Calculated properties

Formula & Symmetry & Theory & Enthalpy of formation [eV per atom] \\
\hline
KZnSb & P63/mmc & DFT-HSE06 & -0.48 \\
B6AlInSb6As2 & Fmm2 & DFT-r2SCAN & 0.26 \\